{"formula": "reaction N2H4* + I* → NH2NH* + HI* on Mo(321) precovered with 5.4 I per nm²", "case": "1.11 nm² surface supercell", "xc": "harmonic transition-state theory on r2SCAN+rVV10//rev-vdW-DF2", "remark": "the same calculation in rev-vdW-DF2 missed its lab check on clean surfaces' barriers; the layer rearranges into a higher form than its reference, and a lower one may exist", "log10(kf/s⁻¹) at 200 °C, per site at unit coverages": -0.7, "log10(kf/s⁻¹) at 300 °C, per site at unit coverages": 1.8, "log10(kf/s⁻¹) at 400 °C, per site at unit coverages": 3.5, "log10 of the reverse rate constant in s⁻¹ at 300 °C, per site at unit coverages": 9.4}
{"formula": "the reaction Rh(acac)(CO)2* → Rh(CO)2* + acac* on Rh(211) precovered with 1.7 acac per nm²", "case": "1.78 nm² cell, acac: acetylacetonate", "xc": "harmonic transition-state theory on r2SCAN+rVV10//rev-vdW-DF2", "remark": "the same calculation in rev-vdW-DF2 missed its lab check on clean surfaces' barriers; the slab's lower magnetic state isn't used; may be too fast, as any rise to the separated fragments isn't counted", "log10(kf/s⁻¹) at 200 °C": 8.5, "log10(kf/s⁻¹) at 300 °C": 9.1, "log10(kf/s⁻¹) at 400 °C": 9.5}
{"formula": "Ir(100): cyclo[C(CH3)CH(O)CHCHCH]* → cyclo[C(CH3)CH(O)CHCCH]* + H*", "xc": "harmonic transition-state theory on RPBE//rev-vdW-DF2", "log10(kf/s⁻¹) at 200 °C": 5.1, "log10(kf/s⁻¹) at 300 °C": 6.5, "log10(kf/s⁻¹) at 400 °C": 7.6, "log10 of the reverse rate constant in s⁻¹ at 300 °C, per site at unit coverages": 8.1}
{"formula": "reaction Ru(CH2CHCH2)2(cod)* → Ru(CH2CHCH2)(CH2CHCH)(cod)* + H* on Ru(0001) precovered with 7.5 NH per nm²", "case": "1.59 nm² cell, cod: 1,5-cyclooctadiene", "xc": "harmonic transition-state theory on r2SCAN+rVV10//rev-vdW-DF2", "remark": "the same calculation in rev-vdW-DF2 missed its lab check on clean surfaces' barriers; the layer has a lower arrangement that the search missed; may be too fast, as any rise to the separated fragments isn't counted", "log10(kf/s⁻¹) at 200 °C": 13.0, "log10(kf/s⁻¹) at 300 °C": 13.1, "log10(kf/s⁻¹) at 400 °C": 13.1}
{"formula": "reaction Ru(acac)2(CO)* → Ru(acac)2* + CO* on Al/Ru-terminated RuAl(110)", "case": "acac: acetylacetonate", "xc": "harmonic transition-state theory on optB88-vdW//rev-vdW-DF2", "remark": "the same calculation in rev-vdW-DF2 missed its lab check on barriers; the barrier may be too low, as DFT didn't follow the whole path", "log10(kf/s⁻¹) at 200 °C": 4.3, "log10(kf/s⁻¹) at 300 °C": 5.8, "log10(kf/s⁻¹) at 400 °C": 7.0, "log10 of the reverse rate constant in s⁻¹ at 300 °C, per site at unit coverages": 3.4}
{"formula": "reaction Mo((CH3)3CN)2(N(CH3)2)2* + H* → Mo((CH3)3CN)2(N(CH3)2)* + HN(CH3)2* on Si-terminated hexagonal MoSi2(10-11)", "xc": "harmonic transition-state theory on rev-vdW-DF2", "remark": "this method missed its lab check on barriers; a much lower path may exist; only an estimate, as no saddle converged", "log10(kf/s⁻¹) at 200 °C, per site at unit coverages": -3.0, "log10(kf/s⁻¹) at 300 °C, per site at unit coverages": -0.2, "log10(kf/s⁻¹) at 400 °C, per site at unit coverages": 1.7, "log10 of the reverse rate constant in s⁻¹ at 300 °C, per site at unit coverages": -13.0}
{"formula": "the reaction Ni(cyclo[CCHCHCHCH])(CH2CHCH2)* → Ni(CH2CHCH2)* + cyclo[CCHCHCHCH]* on Al-terminated NiAl(100)", "xc": "harmonic transition-state theory on optB88-vdW//rev-vdW-DF2", "remark": "the same calculation in rev-vdW-DF2 missed its lab check on barriers; an adsorbate's ring lies on the surface, and has nearly left its metal; the saddle has no imaginary mode on a rigid slab; close to its periodic image, so may depend on the cell's size", "log10(kf/s⁻¹) at 200 °C": 8.8, "log10(kf/s⁻¹) at 300 °C": 9.6, "log10(kf/s⁻¹) at 400 °C": 10.2}